Simulation summary

[r²SCAN] Ag2Ga2Se3S (space group C2), T/K = 300: third-order force as a percentage of the second-order force for classical thermal displacements = 22, percent of heat-carrying phonon scattering due to four-phonon processes = 36, percentage of κ_lat carried by phonon coherences = 22
[r²SCAN] RbNdW2O8 (space group C2/c), T/K = 600: third-order force as a percentage of the second-order force for classical thermal displacements = 21, percent of heat-carrying phonon scattering due to four-phonon processes = 12, percentage of κ_lat carried by phonon coherences = 27
[r2SCAN+U] BiNi2FeO6 (space group R3), T/K = 600: third-order force as a percentage of the second-order force for classical thermal displacements = 22, percent of heat-carrying phonon scattering due to four-phonon processes = 6, percentage of κ_lat carried by phonon coherences = 8
[r²SCAN] Zr3GeO8 (space group I-42m), at 300 K: third-order force as a percentage of the second-order force for classical thermal displacements = 13, percent of heat-carrying phonon scattering due to four-phonon processes = 8, percentage of κ_lat carried by phonon coherences = 11